NaCl-type HfC, Y_Hf center, site fraction 1/16 / GGA-PBE / density of states within about 0.4 eV of the Fermi level 0.150 states/eV per atom
In2AlGaS6 (R3) / GGA-PBE / longitudinal speed of sound in a polycrystal 5.268 km/s / transverse speed of sound in a polycrystal 2.586 km/s / elastic Debye temperature 316.1 K
Li6VBr8 (I4/mmm), S_Br center (6-fold site), site fraction 1/16 / SCAN / net spin moment of the cell 5 μB / largest spin moment on one atom 2.273 μB
Hf8N5 (P-4m2), P_N center (site 3 of 4), site fraction 1/10 / r²SCAN / substitution energy 3.13 eV
GaSe, neutral V_Ga center in a sheet, in-plane strain ε_xx = ε_yy = -0.8%, 36 atoms per cell / LDA (remark: doubtful: the moment doesn't fit the electron count, so bands are partly filled on this k-mesh) / net spin moment of the cell 0.620 μB / largest spin moment on one atom 0.027 μB
hcp Ag (P63/mmc), (0001) surface, 4.7 Å film / SCC-DFTB (tight binding) / surface energy 1.03 J/m² [experiment: Ag (Fm-3m): mean surface energy = 1.14 J/m² (crystal-vapour)]
Li2SO (P63mc) / PBE+D3(BJ) / volume 11.9 Å³ per atom
(001) B20 MnSi surface, 4.5 Å thick / LDA (remark: doubtful: it includes the strain energy of another functional's geometry) / surface energy 2.83 J/m²
(100) Sr2Pb3 surface (P4/mbm), 16.9 Å thick / r2SCAN+D3(BJ) (remark: doubtful: it includes the strain energy of another functional's geometry) / surface energy 0.67 J/m²
Ga2AlSb3 (Imm2), (100) surface, 6.6 Å film / HSE06@PBE / electron affinity 4.34 eV
Ti, (11-20) thin film, approx. thickness 7 Å, Al instead of the outermost Ti / optB86b-vdW / density of states within about 0.2 eV of the Fermi level 0.919 states/eV per atom
ordered NiGe0.5Si0.5 (Pmc21) / PET-OMat-S (machine-learned potential) / volume 12.9 Å³ per atom
(11-20) CdZnSSe surface (P3m1), 6.1 Å thick / PBE0@PBE / electron affinity 3.23 eV
TiNiSi4 (R-3m) / GGA-PBE / density of states within about 0.4 eV of the Fermi level 0.344 states/eV per atom
W3GeSi5 (Fmm2) / GGA-PBE (remark: doubtful) / density of states within about 0.2 eV of the Fermi level 0.093 states/eV per atom
(11-20) ordered Si0.25Ge0.75 surface (P3m1), 8.0-Å-thick slab passivated with hydrogen / GGA-PBEsol / ionization potential 4.65 eV
cubic diamond (C) / r²SCAN / calculated band gap 4.35 eV [experiment: band gap = 5.5 eV (diamond, 298 K)]
(10-10) LaScO3 surface (P63/mmc), 12.9 Å thick / GGA-PBEsol / electron affinity 2.40 eV
SnGe2N4 (Imma), neutral V_Ge center (6-fold site), 28-atom simulation cell / GGA-PBE (remark: doubtful: the moment doesn't fit the electron count, so bands are partly filled on this k-mesh) / net spin moment of the cell 0.534 μB / largest spin moment on one atom 0.111 μB
(110) RuNiSi2 surface (P4/mmm), 4.1 Å thick / SevenNet-l3i5 (machine-learned potential) / surface energy 1.13 J/m²
MgCdZnTe3 (P3m1) / HSE06@PBE / calculated band gap 1.61 eV
(001) rock-salt PbTe surface (Fm-3m), 12.9 Å thick / HSE06@PBE / calculated band gap 1.44 eV [experiment: bulk PbTe (rock salt, Fm-3m): band gap = 0.31 eV (300 K)]
LaZnSbO, (100) thin film, thickness t ≈ 8 Å (ordered-cell indices), Bi substitution at the outermost Sb sites / r2SCAN+D3(BJ) / electron affinity 2.42 eV
MoPt2Si3 (Pmc21), Ge substituting for Si (next to 1 Mo, 5 Pt and 2 Si), 1 in 12 / GGA-PBEsol / lattice constant a 3.489 Å / lattice constant b 9.175 Å / lattice constant c 5.487 Å / mean distance from the doped site to its 8 nearest neighbours 2.620 Å / change in volume per atom 0.665 %